r²SCAN predicts that Cd2ZnS3 (Imm2) has a volume per atom of 23 Å3/atom.
r²SCAN gives Ni3Au3Sn2 (R-3m) (biaxially strained by +3% in the (10-10) plane) a DOS within ~0.2 eV of E_F of 0.435 states/eV per atom, a strain energy per atom of 6.381 meV atom⁻¹ and an average in-plane normal stress (+ tensile, − compressive) of 2.745 GPa.